DFT results

According to PBE, a 2D slab of ZrHf<sub>2</sub>S<sub>2</sub>Se<sub>4</sub> (-1% in-plane biaxial strain) has a calculated minimum direct band gap of 0.606 eV.